1. Ag$_5$Te$_6$ (silver telluride) (space group C2/m, monoclinic): r2SCAN+rVV10 unscreened plasma energy of the conduction electrons 4.53 eV, smallest principal value of unscreened ħω_p 4.03 eV, ħω of the lowest plasmon 2.98 eV, energy width of the transparent range above the plasmon 0.00 eV, plasmonic quality factor −ε$_1$/ε$_2$ at 633 nm 2.9, solar absorptivity of the opaque material 23 %
2. alluaudite-like Na$_3$In$_2$P$_3$O$_{12}$: r2SCAN meta-GGA atomic volume 12.0 Å³/atom
3. Sn5SbTe4 (space group I4/mmm): r2SCAN+rVV10 mean Bader effective charge Q$_B$ of Sn 0.62 e, mean Bader effective charge Q$_B$ of Sb -0.44 e, mean Bader effective charge Q$_B$ of Te -0.66 e
4. LiNaP$_2$O$_6$ (space group C2/c, monoclinic): r2SCAN meta-GGA energy above the convex hull 15 meV/atom, cohesive energy 5.06 eV per atom, ρ 2.73 g/cc
5. MnSc$_2$HfS$_6$ (manganese scandium hafnium sulfide) (space group R3, rhombohedral): r2SCAN shifted to the HSE06 gap computed absorption threshold measured from the band-gap energy 0.13 eV, E$_{onset}$ (direct absorption, α = 10/μm) 2.72 eV, direct absorption coefficient at 589 nm 0.00 per μm, ideal PCE at 0.5 μm absorber thickness (direct transitions only) 10.3 %
6. Ba$_2$CaSb$_2$ (barium calcium antimonide) (space group Ibam, orthorhombic): r2SCAN+rVV10 number of 5p electrons per barium atom in filled states 6.0, VBM-referenced center of mass of the occupied Ba 5p partial DOS -13.74 eV, number of 5s electrons per antimony atom in filled states 1.8, VBM-referenced center of mass of the occupied Sb 5s partial DOS -8.08 eV, number of 5p electrons per antimony atom in filled states 5.0, VBM-referenced center of mass of the occupied Sb 5p partial DOS -1.22 eV
7. Na$_3$LaU$_2$Se$_6$ (sodium lanthanum uranium selenide) (space group C2/m, monoclinic): r2SCAN+rVV10 distance between the nearest uranium and selenium atoms 2.95 Å, distance between the nearest lanthanum and selenium atoms 3.00 Å, distance between the nearest sodium and selenium atoms 3.00 Å
8. Y2Ir2Sn (space group Immm): r2SCAN meta-GGA number of 5p electrons per tin atom in filled states 2.9, centre of gravity of the occupied Sn 5p states with respect to the Fermi energy -3.32 eV
9. RaCo$_2$As$_2$O$_8$ (space group R$\bar{3}$, rhombohedral): r2SCAN+U mean Bader effective charge Q$_B$ of Ra 1.73 e, mean Bader effective charge Q$_B$ of Co 1.45 e, mean Bader effective charge Q$_B$ of As 2.77 e, mean Bader effective charge Q$_B$ of O -1.27 e
10. Mo-Pt-Sn compound MoPt$_9$Sn$_2$ (space group P4/mmm, tetragonal): r2SCAN meta-GGA mean local plus induced spin moment per Mo atom 1.49 Bohr magnetons
11. Ti3O5 (space group C2/m): r2SCAN+U magnetization M 0.00 μB per atom
12. C$_{14}$H$_8$O$_2$ (space group P2$_1$/c, monoclinic): HSE06 hybrid DFT computed minimum vertical gap between the valence and conduction bands 2.93 eV, computed E$_{gap}$ with SO coupling 2.70 eV